{"formula": "pristine Cu(111) after an uptake of 6.1 I atoms nm⁻²", "case": "recoil ejection of I from the surface, outermost I atom with 3 I-Cu bonds to the surface, recoil along the outward surface normal, 0.66 nm² cell, 0 K", "xc": "r2SCAN molecular dynamics", "remark": "not checked against measurements", "est. post-escape outward K.E. of I (recoil energy 3.271 eV) [eV]": 0.22, "est. post-escape outward K.E. of I (recoil energy 4.273 eV) [eV]": 1.22}